First-principles data

Within rev-vdW-DF2, the deposition of W(s) from WCl5(g) and 5/2 CH3CH(CH3)OH(g), releasing 5/2 CH3C(CH3)O(g) and 5 HCl(g) (remark: this method missed its lab check, putting depositions too far uphill) is found to have an electronic reaction energy ΔE_r of 2.54 eV, a ΔG_rxn (200 °C, each gas at 1 bar) of -0.82 eV, a ΔG_rxn (300 °C, each gas at 1 bar) of -1.39 eV and a ΔG_rxn (400 °C, each gas at 1 bar) of -1.97 eV.

Within RPBE//rev-vdW-DF2, the reaction Co(tmeda)Cl2(g) + 2 HCOOH(g) → Co(s) + CH3N(CH3)CHCHN(CH3)CH3(g) + 2 CO2(g) + 2 H2(g) + 2 HCl(g) (tmeda: tetramethylethylenediamine) (remark: this method missed its lab check, putting depositions too far uphill) is found to have an electronic reaction energy ΔE_r of 1.15 eV, a ΔG_rxn (200 °C, each gas at 1 bar) of -1.95 eV, a ΔG_rxn (300 °C, each gas at 1 bar) of -2.46 eV and a ΔG_rxn (400 °C, each gas at 1 bar) of -2.97 eV.